DFT results

At the vdW-DF-cx level, MnRuBiP3 (Pm) (remark: doubtful: it includes the strain energy of another functional's geometry) shows a ΔE_mix vs. P2/m MnRuP4 and P2/m MnRuBi4 of 158.1 meV atom⁻¹.